With the study of doping limits (r2SCAN, against HSE06's band edges), we obtain for cubic BaSnO3 in Pm-3m a p-type dopability limit above the valence band edge of 0.75 eV and an upper limit of the Fermi level under n-type doping, measured down from the CBM of -1.79 eV.